We ran r2SCAN+rVV10//rev-vdW-DF2 on IrCl on the (111) surface of iridium precovered with 3.9 nitrogen atoms per nm² (1.03 nm² cell) (remark: the same calculation in rev-vdW-DF2 missed its lab check on clean surfaces) and found that its E_form (ref. Ir(s), HCl(g), H₂(g)) is 0.59 eV and its ΔΔE_ads vs. clean surface (positive = weaker binding) is 0.64 eV.
We ran rev-vdW-DF2 on adsorbed cyclo-C(CH₂CH₃)CH₂CH₂CHCH on the (100) surface of rhodium (remark: this method missed its lab check) and found that its formation energy w.r.t. CH₄(g) + H₂(g) is 4.39 eV.
We ran rev-vdW-DF2 on CH₂OH on the (110) surface of molybdenum precovered with 2.9 (CH₃)₃CN species per nm² (1.75 nm² cell) (remark: this method missed its lab check on clean surfaces) and found that its formation energy referenced to gas-phase CH₄, H₂O and H₂ is 0.75 eV.